Relaxed structures from a DFT study of S on O's site in HfZrO4 (Pc)

They can include metastable forms and reference structures, such as a clean host or a free molecule. Learned potentials proposed many of the starting structures, and made any amorphous part.

A periodic cell (Hf24O95SZr24, charge -1, net moment 1 μB), relaxed in HSE06:
144
Lattice="-5.2731 -10.1022 5.0861 -5.25 5.0511 -10.1482 5.2808 -5.0511 -10.1641" pbc="T T T"
Zr -0.108 -1.145 -17.793
O -1.408 -4.876 -16.473
O -1.375 0.196 -16.526
O -0.691 -2.187 -15.973
Hf -2.466 -6.239 -15.197
Hf 0.178 -3.875 -15.232
Hf -2.42 -1.155 -15.247
O -3.834 -5.185 -13.952
O -1.197 -4.886 -13.953
O -3.81 -0.182 -13.972
O -1.177 0.209 -14.003
O -1.905 -7.268 -13.42
O -4.558 -2.87 -13.39
O 0.702 -2.875 -13.43
O -1.913 -2.168 -13.438
S -4.757 -8.063 -13.094
Zr -0.145 -6.242 -12.685
Zr -2.779 -3.854 -12.668
Zr 2.464 -3.87 -12.706
Zr -0.147 -1.163 -12.722
Zr -2.77 1.176 -12.695
Zr -2.589 -9.02 -12.646
Zr -5.611 -5.918 -12.553
O 3.851 -4.895 -11.475
O -3.944 -10.38 -11.404
O -1.318 -9.969 -11.359
O -4.011 -5.177 -11.355
O 1.228 -5.24 -11.424
O -1.395 -4.87 -11.41
O -4.021 -0.164 -11.419
O -1.386 0.184 -11.438
O -0.694 -7.252 -10.879
O 1.907 -2.866 -10.891
O -3.338 -2.823 -10.864
O -0.71 -2.185 -10.886
O -3.331 2.17 -10.855
O -5.932 -2.113 -10.803
O -3.224 -7.988 -10.731
O -5.983 -7.111 -10.708
Hf -5.036 -8.879 -10.224
Hf 2.806 -6.242 -10.163
Hf 0.173 -3.873 -10.158
Hf -2.442 -1.157 -10.151
Hf -2.45 -11.308 -10.129
Hf 0.207 -8.932 -10.133
Hf -2.447 -6.224 -10.128
Hf -5.063 -3.832 -10.076
Hf -5.078 1.177 -10.139
O 4.046 -4.942 -8.984
O -3.841 -10.285 -8.891
O -1.194 -9.93 -8.871
O 1.433 -5.233 -8.901
O -1.195 -4.876 -8.883
O -3.835 -0.18 -8.879
O -6.46 0.192 -8.858
O -1.211 0.19 -8.897
O -3.813 -5.222 -8.846
O -6.449 -4.859 -8.794
O 3.347 -7.242 -8.355
O -1.935 -12.289 -8.329
O -4.565 -7.928 -8.337
O 0.712 -7.922 -8.335
O -7.229 -7.199 -8.264
O -1.912 -7.216 -8.305
O -4.548 -2.863 -8.28
O 0.661 -2.906 -8.332
O -7.196 -2.179 -8.324
O -1.933 -2.176 -8.343
O -4.554 2.188 -8.328
Zr -0.153 -11.287 -7.598
Zr -2.784 -8.92 -7.627
Zr 2.493 -8.911 -7.606
Zr -5.409 -6.25 -7.586
Zr -0.143 -6.228 -7.606
Zr -8.032 -3.873 -7.581
Zr -2.77 -3.869 -7.582
Zr 2.485 -3.837 -7.643
Zr -5.434 -1.176 -7.587
Zr -0.157 -1.186 -7.621
Zr -2.788 1.182 -7.602
O -4.031 -10.291 -6.356
O -9.292 -5.286 -6.366
O 1.241 -5.225 -6.352
O -1.414 0.166 -6.353
O 1.224 -10.298 -6.332
O -1.396 -9.927 -6.346
O -4.037 -5.239 -6.315
O -6.674 -4.863 -6.277
O -1.399 -4.871 -6.328
O -4.056 -0.194 -6.33
O -0.744 -12.329 -5.82
O -3.336 -7.92 -5.797
O 1.922 -7.896 -5.806
O -5.962 -7.255 -5.778
O -0.697 -7.227 -5.777
O -8.643 -2.874 -5.774
O -3.347 -2.867 -5.773
O 1.928 -2.848 -5.809
O -6 -2.199 -5.779
O -0.719 -2.196 -5.794
O -3.336 2.14 -5.757
Hf 0.139 -14.059 -5.207
Hf -2.469 -11.283 -5.081
Hf -5.075 -8.951 -5.082
Hf 0.193 -8.92 -5.08
Hf -7.701 -6.263 -5.059
Hf -5.077 -3.878 -5.06
Hf 0.191 -3.881 -5.087
Hf -2.457 -1.173 -5.077
Hf -2.439 -6.248 -5.046
O -3.899 -10.317 -3.827
O -1.298 -9.755 -3.847
O -9.051 -5.265 -3.832
O -3.814 -5.233 -3.794
O -6.403 -4.92 -3.766
O -1.187 -4.854 -3.804
O -3.846 -0.189 -3.805
O -1.213 0.172 -3.827
O -2.057 -12.222 -3.283
O -4.561 -7.943 -3.284
O 0.708 -2.874 -3.288
O -1.94 -2.181 -3.269
O -7.184 -7.239 -3.229
O -1.942 -7.183 -3.211
O -4.563 -2.879 -3.25
Zr -0.169 -1.21 -2.565
Zr -2.825 -8.943 -2.515
Zr -5.368 -6.284 -2.497
Zr -0.167 -6.234 -2.519
Zr -2.782 -3.878 -2.53
O -4.06 -10.278 -1.251
O -4.025 -5.236 -1.248
O -1.407 -4.841 -1.25
O -1.435 -9.691 -1.083
O -3.402 -7.861 -0.708
O -6.003 -7.275 -0.708
O -3.354 -2.879 -0.712
O -0.717 -2.194 -0.737
Hf -5.092 -8.928 0.025
Hf -2.452 -6.223 0.01
Hf -2.473 -11.267 0.054
O -3.85 -10.261 1.279
O -3.837 -5.228 1.285
O -4.582 -7.935 1.846

A periodic cell (Hf24O95SZr24, charge +1, net moment 1 μB), relaxed in HSE06:
144
Lattice="-5.2731 -10.1022 5.0861 -5.25 5.0511 -10.1482 5.2808 -5.0511 -10.1641" pbc="T T T"
Zr -0.115 -1.181 -17.761
O -1.418 -4.833 -16.546
O -1.281 0.332 -16.499
O -0.692 -2.093 -15.89
S -3.193 -2.862 -15.822
Hf -2.457 -6.214 -15.254
Hf 0.189 -3.848 -15.238
Hf -2.282 -0.789 -15.109
O -3.883 -5.287 -13.969
O -1.229 -4.834 -13.995
O -3.781 -0.1 -13.904
O -1.094 0.318 -13.882
O -4.561 -7.957 -13.379
O -1.923 -7.216 -13.447
O 0.705 -2.875 -13.418
O -4.622 -2.938 -13.34
O -1.915 -2.069 -13.343
Zr -2.756 -8.916 -12.7
Zr -0.163 -6.221 -12.716
Zr 2.479 -3.889 -12.702
Zr -2.806 -3.821 -12.718
Zr -5.401 -6.273 -12.627
Zr -0.121 -1.194 -12.639
Zr -2.768 1.264 -12.592
O -3.988 -10.282 -11.409
O -1.39 -9.912 -11.414
O 1.232 -5.256 -11.43
O -4.008 -5.227 -11.419
O 3.861 -4.867 -11.419
O -1.397 -4.84 -11.435
O -4.043 -0.165 -11.388
O -1.406 0.192 -11.378
O -3.302 -7.883 -10.89
O -0.699 -7.23 -10.901
O 1.909 -2.884 -10.892
O -3.336 -2.847 -10.884
O -5.972 -2.203 -10.866
O -5.93 -7.185 -10.795
O -0.686 -2.179 -10.837
O -3.347 2.213 -10.829
Hf 0.167 -8.936 -10.19
Hf -2.417 -6.194 -10.155
Hf 2.826 -6.246 -10.164
Hf -5.065 -3.884 -10.154
Hf 0.179 -3.894 -10.163
Hf -2.443 -11.274 -10.146
Hf -4.974 -8.865 -10.143
Hf -2.447 -1.176 -10.138
Hf -5.081 1.184 -10.143
O -3.8 -10.262 -8.87
O -1.185 -9.923 -8.872
O 1.438 -5.255 -8.887
O -3.803 -5.216 -8.888
O -1.176 -4.878 -8.886
O 4.066 -4.904 -8.888
O -6.448 -4.85 -8.868
O -3.82 -0.175 -8.871
O -6.445 0.13 -8.934
O -1.196 0.187 -8.868
O 0.75 -7.946 -8.381
O 3.389 -7.284 -8.401
O 0.721 -2.878 -8.351
O -1.942 -12.297 -8.342
O -4.493 -7.874 -8.332
O -7.194 -7.182 -8.29
O -1.872 -7.234 -8.345
O -4.545 -2.874 -8.343
O -7.203 -2.172 -8.333
O -1.922 -2.186 -8.337
O -4.564 2.175 -8.32
Zr 2.517 -9.033 -7.852
Zr -0.173 -11.324 -7.619
Zr -2.77 -8.904 -7.597
Zr -0.116 -6.257 -7.621
Zr -5.403 -6.209 -7.601
Zr -8.049 -3.861 -7.593
Zr -2.765 -3.878 -7.598
Zr 2.468 -3.868 -7.631
Zr -5.396 -1.208 -7.606
Zr -0.161 -1.189 -7.614
Zr -2.783 1.186 -7.603
O 1.189 -10.31 -6.387
O -4.048 -10.274 -6.312
O -1.459 -9.973 -6.308
O -9.302 -5.234 -6.318
O -4.027 -5.229 -6.336
O 1.282 -5.218 -6.314
O -1.376 -4.914 -6.34
O -6.659 -4.844 -6.32
O -4.056 -0.173 -6.333
O -1.418 0.176 -6.33
O -0.732 -12.302 -5.772
O -3.312 -7.911 -5.777
O -0.606 -7.323 -5.804
O -5.978 -7.241 -5.798
O -8.624 -2.862 -5.773
O -3.351 -2.856 -5.807
O 1.949 -2.866 -5.776
O -5.985 -2.168 -5.793
O -0.721 -2.204 -5.803
O -3.364 2.201 -5.792
Hf 0.173 -13.983 -5.063
Hf -5.092 -8.921 -5.054
Hf -7.701 -6.199 -5.055
Hf -2.433 -6.229 -5.052
Hf -5.077 -3.862 -5.069
Hf 0.189 -3.851 -5.055
Hf -2.465 -1.177 -5.071
Hf -2.506 -11.333 -5.048
Hf 0.008 -9.114 -5.011
O -3.86 -10.298 -3.79
O -9.093 -5.234 -3.792
O -3.811 -5.224 -3.829
O -6.456 -4.867 -3.797
O -1.167 -4.894 -3.814
O -3.862 -0.173 -3.82
O -1.22 0.177 -3.808
O -1.28 -9.99 -3.745
O -4.564 -7.923 -3.26
O -1.931 -7.25 -3.268
O -7.199 -7.226 -3.258
O -4.566 -2.865 -3.262
O 0.703 -2.838 -3.257
O -1.937 -2.181 -3.277
O -1.928 -12.312 -3.245
Zr -2.816 -8.935 -2.514
Zr -5.424 -6.243 -2.526
Zr -0.142 -6.249 -2.515
Zr -2.783 -3.869 -2.534
Zr -0.163 -1.166 -2.53
O -4.051 -5.24 -1.297
O -1.42 -4.887 -1.282
O -4.06 -10.3 -1.247
O -1.42 -9.913 -1.241
O -3.376 -7.933 -0.724
O -5.995 -7.247 -0.715
O -3.343 -2.898 -0.702
O -0.727 -2.202 -0.749
Hf -2.459 -11.263 0.031
Hf -5.112 -8.938 0.014
Hf -2.457 -6.275 -0.046
O -3.875 -5.307 1.189
O -3.843 -10.268 1.277
O -4.589 -7.945 1.827

A periodic cell (Hf24O95SZr24, charge +2), relaxed in HSE06:
144
Lattice="-5.2731 -10.1022 5.0861 -5.25 5.0511 -10.1482 5.2808 -5.0511 -10.1641" pbc="T T T"
Zr -0.096 -1.059 -17.988
O -1.35 -4.951 -16.514
O -1.387 0.247 -16.521
O -2.529 -2.643 -16.062
S -0.883 -2.36 -15.951
Hf -2.423 -6.218 -15.206
Hf 0.37 -4.236 -15.111
Hf -2.542 -0.802 -15.059
O -3.822 -5.208 -13.958
O -1.166 -4.916 -13.922
O -1.204 0.288 -13.942
O -3.886 -0.047 -13.829
O -4.485 -2.799 -13.539
O -4.55 -7.919 -13.426
O -1.919 -7.247 -13.417
O 0.722 -2.944 -13.385
O -1.974 -2.077 -13.345
Zr -2.755 -8.917 -12.674
Zr -2.77 -3.833 -12.667
Zr 2.508 -3.842 -12.658
Zr -0.162 -1.222 -12.689
Zr -5.406 -6.262 -12.646
Zr -0.145 -6.304 -12.603
Zr -2.773 1.301 -12.579
O -4.066 -10.328 -11.449
O -1.418 -9.926 -11.396
O -4.039 -5.217 -11.414
O 1.216 -5.228 -11.385
O -1.421 -4.879 -11.393
O 3.872 -4.841 -11.436
O -4.055 -0.151 -11.358
O -1.406 0.185 -11.407
O -3.347 -7.912 -10.889
O 1.931 -2.868 -10.859
O -3.373 -2.835 -10.9
O -5.989 -2.206 -10.887
O -0.718 -2.197 -10.877
O -0.725 -7.264 -10.844
O -5.967 -7.221 -10.847
O -3.358 2.243 -10.847
Hf -5.059 -8.914 -10.168
Hf 2.799 -6.211 -10.184
Hf -2.461 -11.304 -10.144
Hf 0.19 -8.943 -10.134
Hf -2.46 -6.223 -10.127
Hf -5.086 -3.885 -10.143
Hf 0.167 -3.873 -10.137
Hf -2.465 -1.161 -10.147
Hf -5.094 1.212 -10.132
O 4.048 -4.795 -8.963
O -3.854 -10.299 -8.904
O -1.192 -9.929 -8.872
O -3.822 -5.23 -8.883
O 1.436 -5.234 -8.853
O -6.455 -4.859 -8.879
O -1.198 -4.874 -8.875
O -3.839 -0.154 -8.853
O -6.46 0.178 -8.891
O -1.212 0.202 -8.897
O 3.41 -7.227 -8.46
O -4.537 -7.909 -8.359
O -7.167 -2.181 -8.364
O -1.931 -2.176 -8.351
O -4.523 2.236 -8.38
O -1.916 -12.269 -8.33
O 0.79 -7.92 -8.324
O -7.195 -7.174 -8.308
O -1.895 -7.244 -8.333
O -4.542 -2.89 -8.336
O 0.702 -2.856 -8.349
Zr 2.571 -8.957 -7.739
Zr -0.135 -11.258 -7.595
Zr -2.8 -8.926 -7.615
Zr -5.401 -6.221 -7.615
Zr -0.142 -6.241 -7.615
Zr -8.042 -3.857 -7.619
Zr -2.767 -3.876 -7.597
Zr 2.458 -3.831 -7.618
Zr -5.408 -1.225 -7.615
Zr -0.161 -1.152 -7.645
Zr -2.783 1.199 -7.608
O -4.06 -10.295 -6.345
O 1.246 -10.051 -6.336
O -1.444 -9.922 -6.319
O -4.032 -5.257 -6.334
O -9.287 -5.186 -6.339
O 1.198 -5.221 -6.271
O -1.402 -4.894 -6.328
O -6.657 -4.837 -6.328
O -3.937 -0.325 -6.329
O -1.389 0.196 -6.345
O -0.709 -12.237 -5.794
O -3.326 -7.921 -5.8
O -5.994 -7.25 -5.817
O -0.595 -7.269 -5.808
O -3.309 -2.918 -5.761
O 1.927 -2.885 -5.76
O -8.636 -2.765 -5.846
O -5.951 -2.197 -5.762
O -0.7 -2.192 -5.845
O -3.461 2.154 -5.754
Hf 0.193 -13.913 -5.12
Hf -2.493 -11.284 -5.067
Hf -5.089 -8.923 -5.082
Hf -7.679 -6.191 -5.069
Hf -2.439 -6.238 -5.065
Hf -5.064 -3.891 -5.063
Hf -2.376 -1.238 -5.083
Hf 0.052 -8.993 -4.991
Hf 0.132 -3.828 -5.034
O -3.853 -10.275 -3.812
O -1.228 -9.95 -3.782
O -3.812 -5.259 -3.803
O -9.078 -5.171 -3.849
O -6.45 -4.882 -3.791
O -1.2 -4.898 -3.795
O -1.196 0.175 -3.816
O -3.756 -0.307 -3.716
O -4.568 -7.92 -3.273
O -1.891 -7.278 -3.29
O -7.201 -7.22 -3.257
O 0.716 -2.792 -3.271
O -1.881 -2.231 -3.294
O -1.945 -12.266 -3.246
O -4.574 -2.907 -3.233
Zr -2.817 -8.921 -2.518
Zr -5.425 -6.247 -2.515
Zr -0.165 -6.232 -2.499
Zr -2.795 -3.875 -2.533
Zr -0.151 -1.146 -2.525
O -4.052 -10.298 -1.26
O -1.426 -9.911 -1.255
O -1.436 -4.874 -1.256
O -4.066 -5.238 -1.245
O -3.389 -7.9 -0.745
O -6.044 -7.267 -0.725
O -3.376 -2.85 -0.732
O -0.727 -2.161 -0.741
Hf -2.471 -11.268 0.012
Hf -5.106 -8.931 0.009
Hf -2.47 -6.25 -0.017
O -3.833 -10.241 1.26
O -3.834 -5.255 1.267
O -4.578 -7.893 1.811

A periodic cell (Hf24O95SZr24, charge +3, net moment 1 μB), relaxed in HSE06:
144
Lattice="-5.2731 -10.1022 5.0861 -5.25 5.0511 -10.1482 5.2808 -5.0511 -10.1641" pbc="T T T"
Zr -0.096 -1.122 -17.863
O -1.387 -4.806 -16.506
O -1.317 0.167 -16.479
S -2.405 -3.152 -15.825
O -0.973 -2.367 -15.836
Hf -2.438 -6.248 -15.191
Hf 0.351 -4.005 -15.142
Hf -2.438 -0.777 -15.012
O -3.865 -5.251 -13.973
O -1.158 -4.886 -13.942
O -1.16 0.316 -13.911
O -3.838 -0.043 -13.842
O -4.498 -2.822 -13.536
O -4.546 -7.946 -13.409
O -1.921 -7.239 -13.442
O 0.736 -2.872 -13.414
O -1.922 -2.047 -13.342
Zr -2.767 -8.923 -12.687
Zr -0.142 -6.253 -12.654
Zr 2.518 -3.857 -12.66
Zr -2.776 -3.834 -12.707
Zr -5.409 -6.279 -12.647
Zr -0.126 -1.185 -12.633
Zr -2.773 1.317 -12.556
O -4.036 -10.32 -11.412
O -1.414 -9.922 -11.409
O -4.019 -5.224 -11.437
O 1.24 -5.249 -11.403
O -1.403 -4.851 -11.412
O 3.874 -4.845 -11.407
O -4.053 -0.152 -11.367
O -1.406 0.194 -11.388
O -3.326 -7.901 -10.896
O -0.717 -7.248 -10.895
O 1.921 -2.871 -10.877
O -3.362 -2.834 -10.935
O -5.985 -2.227 -10.911
O -5.966 -7.236 -10.847
O -0.694 -2.185 -10.848
O -3.364 2.238 -10.816
Hf 0.143 -8.954 -10.203
Hf 2.814 -6.229 -10.165
Hf -5.074 -3.903 -10.171
Hf -2.446 -11.277 -10.134
Hf -5.01 -8.886 -10.147
Hf -2.435 -6.207 -10.146
Hf 0.182 -3.881 -10.137
Hf -2.456 -1.173 -10.148
Hf -5.09 1.196 -10.135
O -3.832 -10.273 -8.874
O -1.2 -9.914 -8.872
O -3.811 -5.213 -8.899
O 1.446 -5.242 -8.857
O -6.451 -4.854 -8.887
O -1.184 -4.877 -8.882
O 4.072 -4.861 -8.905
O -3.828 -0.167 -8.863
O -6.459 0.132 -8.932
O -1.206 0.195 -8.878
O -4.518 -7.882 -8.353
O 0.753 -7.931 -8.393
O 3.394 -7.238 -8.389
O -4.533 -2.871 -8.375
O -7.177 -2.172 -8.359
O -1.923 -2.186 -8.351
O -1.914 -12.274 -8.331
O -7.197 -7.166 -8.297
O -1.886 -7.23 -8.347
O 0.723 -2.882 -8.325
O -4.579 2.18 -8.305
Zr 2.478 -8.997 -7.975
Zr -0.161 -11.286 -7.604
Zr -2.784 -8.901 -7.601
Zr -5.401 -6.204 -7.61
Zr -0.134 -6.246 -7.618
Zr -8.049 -3.855 -7.618
Zr -2.754 -3.883 -7.603
Zr 2.478 -3.867 -7.604
Zr -5.371 -1.246 -7.642
Zr -0.162 -1.175 -7.629
Zr -2.779 1.189 -7.611
O 1.233 -10.035 -6.386
O -4.051 -10.27 -6.314
O -1.455 -9.944 -6.311
O 1.264 -5.285 -6.262
O -9.286 -5.198 -6.321
O -4.026 -5.229 -6.346
O -1.377 -4.894 -6.336
O -6.651 -4.815 -6.327
O -4.008 -0.229 -6.324
O -1.411 0.187 -6.331
O -0.709 -12.257 -5.782
O -3.329 -7.903 -5.792
O -0.601 -7.293 -5.829
O -5.998 -7.239 -5.815
O -3.343 -2.869 -5.807
O 1.953 -2.916 -5.755
O -8.643 -2.785 -5.819
O -0.711 -2.196 -5.813
O -5.973 -2.139 -5.801
O -3.437 2.219 -5.788
Hf 0.176 -13.949 -5.09
Hf -2.5 -11.304 -5.054
Hf -5.095 -8.911 -5.06
Hf -7.686 -6.179 -5.065
Hf -2.435 -6.231 -5.064
Hf -5.067 -3.864 -5.071
Hf -2.418 -1.21 -5.074
Hf 0.005 -9.02 -4.992
Hf 0.16 -3.839 -5.045
O -3.858 -10.29 -3.795
O -1.254 -9.969 -3.77
O -9.112 -5.231 -3.803
O -3.815 -5.228 -3.835
O -6.464 -4.864 -3.797
O -1.182 -4.895 -3.804
O -3.799 -0.197 -3.78
O -1.206 0.181 -3.798
O -1.932 -12.308 -3.253
O -4.562 -7.918 -3.269
O -1.894 -7.279 -3.297
O -7.21 -7.223 -3.267
O -4.561 -2.87 -3.252
O 0.703 -2.804 -3.26
O -1.92 -2.194 -3.272
Zr -2.82 -8.935 -2.519
Zr -5.434 -6.251 -2.531
Zr -0.15 -6.234 -2.509
Zr -2.786 -3.877 -2.535
Zr -0.156 -1.153 -2.52
O -1.42 -9.93 -1.258
O -4.065 -5.24 -1.303
O -1.428 -4.892 -1.278
O -4.057 -10.314 -1.249
O -3.389 -7.933 -0.742
O -6.029 -7.259 -0.724
O -3.34 -2.91 -0.666
O -0.73 -2.179 -0.728
Hf -2.461 -6.291 -0.06
Hf -2.471 -11.27 0.02
Hf -5.115 -8.938 0.016
O -3.91 -5.341 1.176
O -3.838 -10.255 1.27
O -4.587 -7.922 1.829

A periodic cell (Hf24O95SZr24, charge +4), relaxed in HSE06:
144
Lattice="-5.2731 -10.1022 5.0861 -5.25 5.0511 -10.1482 5.2808 -5.0511 -10.1641" pbc="T T T"
Zr -0.237 -1.276 -17.781
O -1.375 -4.825 -16.488
O -1.453 0.176 -16.419
O -0.697 -2.142 -15.949
Hf -2.408 -6.194 -15.252
Hf 0.201 -3.856 -15.224
Hf -2.507 -1.256 -15.178
O -3.826 -5.24 -13.988
O -1.158 -4.881 -13.965
O -3.867 -0.219 -13.906
O -1.325 0.015 -13.763
O -1.876 -7.197 -13.464
O 0.774 -2.797 -13.459
O -4.487 -7.931 -13.363
O -4.564 -2.895 -13.428
O -1.928 -2.31 -13.448
Zr -2.616 -8.909 -12.866
Zr -5.398 -6.193 -12.762
Zr -0.106 -6.227 -12.691
Zr -2.797 -3.937 -12.681
Zr 2.501 -3.897 -12.661
Zr -0.27 -1.344 -12.54
Zr -2.913 1.116 -12.519
O -1.46 -10.008 -11.473
O -3.961 -5.299 -11.415
O 1.254 -5.237 -11.404
O 3.863 -4.857 -11.384
O -1.345 -4.841 -11.404
O -4.093 -0.198 -11.358
O -1.476 0.129 -11.307
O -3.182 -8.077 -10.876
O -0.75 -7.261 -10.915
O -5.92 -6.952 -10.933
O -3.346 -2.882 -10.886
O 1.887 -2.839 -10.894
O -5.957 -2.165 -10.83
O -0.746 -2.224 -10.793
O -3.399 2.189 -10.827
S -4.085 -9.316 -10.65
Hf 2.805 -6.23 -10.165
Hf -5.064 -3.87 -10.156
Hf -2.152 -11.49 -10.121
Hf 0.193 -8.913 -10.149
Hf -2.387 -6.129 -10.119
Hf 0.221 -3.902 -10.112
Hf -2.517 -1.211 -10.06
Hf -5.152 1.165 -10.109
Hf -6.239 -8.493 -9.806
O -3.621 -10.104 -9.372
O -1.115 -9.975 -8.892
O -3.819 -5.226 -8.871
O 1.439 -5.238 -8.872
O -6.466 -4.881 -8.892
O -1.196 -4.884 -8.882
O -6.48 0.174 -8.858
O -1.209 0.187 -8.851
O 4.053 -4.868 -8.845
O -3.848 -0.169 -8.848
O -4.661 -7.945 -8.391
O 0.718 -7.908 -8.363
O -7.181 -7.314 -8.42
O -1.928 -7.233 -8.376
O 3.354 -7.238 -8.356
O -4.541 -2.858 -8.352
O -1.857 -12.321 -8.319
O 0.73 -2.883 -8.288
O -7.184 -2.175 -8.306
O -1.918 -2.18 -8.295
O -4.579 2.167 -8.326
Zr -0.09 -11.284 -7.579
Zr 2.468 -8.955 -7.632
Zr -2.778 -8.847 -7.587
Zr -5.394 -6.218 -7.576
Zr -0.128 -6.234 -7.571
Zr -2.788 -3.865 -7.584
Zr 2.488 -3.869 -7.626
Zr -5.403 -1.174 -7.594
Zr -0.174 -1.182 -7.622
Zr -2.772 1.191 -7.614
Zr -8.038 -3.833 -7.543
O -4.076 -10.268 -6.532
O -1.424 -9.917 -6.37
O 1.249 -10.279 -6.342
O -9.315 -5.231 -6.255
O -4.039 -5.225 -6.331
O 1.206 -5.19 -6.309
O -6.672 -4.892 -6.343
O -1.411 -4.865 -6.333
O -4.022 -0.138 -6.305
O -1.395 0.191 -6.309
O -3.381 -7.892 -5.857
O -3.386 2.329 -5.875
O -0.695 -12.289 -5.764
O 1.882 -7.906 -5.845
O -6.037 -7.278 -5.837
O -0.744 -7.253 -5.821
O -3.328 -2.841 -5.797
O -5.979 -2.182 -5.814
O -0.635 -2.173 -5.764
O -8.601 -2.867 -5.73
O 2.191 -2.899 -5.632
Hf -2.446 -11.281 -5.098
Hf -5.127 -8.956 -5.11
Hf 0.163 -8.918 -5.086
Hf -7.732 -6.247 -5.054
Hf -2.456 -6.205 -5.077
Hf -5.056 -3.837 -5.09
Hf 0.175 -13.964 -5.014
Hf 0.179 -3.87 -5.012
Hf -2.427 -1.168 -5.048
O -3.865 -10.296 -3.893
O -1.234 -9.909 -3.859
O -6.451 -4.863 -3.859
O -3.836 -5.222 -3.812
O -1.211 -4.864 -3.81
O -3.815 -0.145 -3.792
O -1.184 0.179 -3.774
O -9.102 -5.283 -3.658
O -1.913 -12.284 -3.281
O -4.552 -7.917 -3.343
O -7.171 -7.233 -3.277
O -1.936 -7.218 -3.286
O -4.564 -2.863 -3.28
O 0.689 -2.886 -3.202
O -1.93 -2.17 -3.244
Zr -2.806 -8.895 -2.606
Zr -5.377 -6.235 -2.59
Zr -0.191 -6.267 -2.519
Zr -2.793 -3.865 -2.519
Zr -0.167 -1.186 -2.482
O -4.017 -10.304 -1.294
O -1.38 -9.771 -1.329
O -4.082 -5.235 -1.261
O -1.453 -4.877 -1.251
O -5.872 -7.328 -0.786
O -3.331 -7.954 -0.731
O -3.375 -2.849 -0.724
O -0.752 -2.19 -0.696
Hf -2.49 -11.035 -0.057
Hf -5.051 -8.983 0.039
Hf -2.471 -6.263 0.011
O -3.83 -10.275 1.308
O -3.825 -5.234 1.272
O -4.545 -7.914 1.811
